Calculated properties

Formula, Case, Method, Remark, Result
zinc blende Al0.67Sc0.33N with Ca on 2.08% of the cation sites and O on 2.08% of the anion sites, "stress-free, one quasi-random Al31Sc16CaN47O cell", r2SCAN+rVV10, -, volume per cation site 23.49 Å³
gaseous Htfac, name: trifluoroacetylacetone (enol), ωB97X-D3(BJ), -, shortest C-H bond length 1.089 Å; longest C-H bond length 1.102 Å
P-3m1 Pt2Al3(01-12) with one adsorbed Cl atom per cell, 151 Å² surface cell, r²SCAN, not checked against measurements, fraction of reflected electrons that keep their in-plane wavevector 0.95; fraction of electrons reflected into another band 0.44
Al/Ni-terminated NiAl(110) with adsorbed CCHCHCHCCC, -, rev-vdW-DF2, -, shortest bond from adsorbate C to surface Ni 1.93 Å; shortest bond from adsorbate C to surface Al 2.09 Å; longest C-C bond length within the adsorbate 1.42 Å
amorphous InGaZnO4 (cooled at 3 K/ps), "O atom (bonded to 1 In and 2 Ga; 3.19 Å from the defect) at an O vacancy holding one H (charge -1; as H on metal; the missing O was bonded to 1 Ga and 2 Zn; nearest metals Ga at 1.8 Å, Zn at 2.0 Å, Zn at 2.7 Å, Ga at 3.0 Å and Ga at 3.3 Å)", HSE06 on r2SCAN geometries, "such values missed their lab check; a learned potential made the glass; metals trap two of the electrons, and in HSE06 such forms are almost never as stable as charge +1; includes a lasting rearrangement of the glass", quadrupole coupling C_Q of ¹⁷O 5.92 MHz
"Ru (0001), bare", "RuO4 adsorbed on a full inhibitor layer of bis(dimethylamino)dimethylsilane (bound by SiMe2(NMe2)2 → SiC6H17N2* + ½ H2; 1.9 per nm²), less one molecule per cell,, slab cell with a surface area of 1.57 nm²", rev-vdW-DF2//r2SCAN+rVV10, not checked against measurements, molecular adsorption energy (negative if bound) -4.32 eV
reaction W(CH3C(CH2)(CH3)N)((CH3)3CN)* → W((CH3)3CN)* + CH3C(CH2)(CH3)N* on Si-terminated tetragonal WSi2(112), -, harmonic transition-state theory on RPBE//rev-vdW-DF2, the saddle has no imaginary mode on a rigid slab, "log10 of the forward rate constant in s⁻¹ (200 °C) -5.4; log10 of the forward rate constant in s⁻¹ (300 °C) -2.2; log10 of the forward rate constant in s⁻¹ (400 °C) 0.0; log10 of the backward rate constant in s⁻¹ (300 °C, per site at unit coverages) -2.6"
the reaction SiHF2* → SiHF* + F* on Si-terminated IrSi(011) (axes b < a < c), -, optB88-vdW//rev-vdW-DF2, not checked against measurements, reaction energy (each species adsorbed separately) -0.26 eV
a shorted capacitor of wurtzite Al0.67Sc0.33N (0001) between N-ended TaN(111) electrodes, "8 cation planes thick, ordered alloy with zigzag chains of the rarer cation, rock-salt TaN strained to fit the film, abrupt single-domain model, at the interface that the polarization points toward", r2SCAN+rVV10, not checked against measurements; the electrode is strained by up to 5.4%; an electrode reconstructed, areal density of contacts from the film's Al to the electrode's Ta 10.9 per nm²; shortest length of contacts from the film's Al to the electrode's Ta 3.32 Å; mean length of contacts from the film's Al to the electrode's Ta 3.39 Å; areal density of contacts from the film's Sc to the electrode's Ta 10.9 per nm²; shortest length of contacts from the film's Sc to the electrode's Ta 3.52 Å; mean length of contacts from the film's Sc to the electrode's Ta 3.62 Å
gaseous SeCl(NMe2), name: chloro(dimethylamido)selenium, ωB97M-V//ωB97X-D3(BJ), -, Se 4p share of the orbital emptied by vertical ionization 78 %; Cl 3p share of the orbital emptied by vertical ionization 18 %; root-mean-square radius of the orbital emptied by vertical ionization 1.7 Å
"Mo (110), bare", "reaction [C4H9S]* + SiH2(NEt2)2 → NEt2* + [C4H9S]SiH2(NEt2) (SiH2(NEt2)2 = bis(diethylamino)silane) at a full inhibitor layer of butanethiol (bound by BuSH → C4H9S* + ½ H2; 5.9 per nm²), less one molecule per cell,, slab cell with a surface area of 1.54 nm²", r2SCAN+rVV10, "not checked against measurements; from a constrained structure, not a true saddle", transition-state energy (relative to the separated reactants) 4.44 eV; activation barrier (from the adsorbed state) 4.91 eV
Hf(NEt2)4 adsorbed on amorphous SiO2 with 4.1 OH per nm², molecularly adsorbed at 0.34 per nm², r2SCAN+rVV10, "one small patch, and a learned potential made the glass; the surface is metastable, as it has a lower form; at best metastable, as a reacted form is lower in r2SCAN+rVV10", deformation energy of the surface 0.37 eV; deformation energy of the adsorbate 0.46 eV; interaction energy of the deformed adsorbate and surface -2.20 eV; nonlocal dispersion term of the adsorption energy -0.80 eV
"one Al adatom on unsupported graphene with a hexagonal hexavacancy, one whole carbon ring taken out", "adatom binding site, substrate supercell of 66 atoms", r2SCAN+rVV10, -, work function (on the atom's side) 4.34 eV
half-Heusler MgCuBi, r2SCAN-relaxed structure, HSE06 + Boltzmann transport with a constant mean free path, the same calculation in r2SCAN missed its lab check, ordinary weak-field Hall coefficient at 295 K (negative if electron-like) 1.50 ×10⁻¹⁰ m³/C
the gas-phase reaction In(CH2Ph)Cl2 → InCl2 + CH2Ph, -, PBE0-D3(BJ), -, In-C distance to the leaving ligand in the reactant 2.156 Å; total Wiberg-Mayer bond order to the leaving ligand 0.81; relaxed force constant of the bond that breaks 179 N/m; Bader charge on the leaving ligand in the reactant -0.25 e; electronic dissociation energy to unrelaxed fragments 252 kJ/mol
amorphous ZrO2, "one H2O molecule, at one cell's lowest site, centred 2.1 Å from the nearest atom of the undisturbed glass, closest contact H to O 1.40 Å", PBE0-D3(BJ) on r2SCAN+rVV10 geometries, "not checked against measurements; a learned potential made the glass; for the intact gas, which may also react with the glass", "solution energy (from the free gas, negative if bound) -0.86 eV"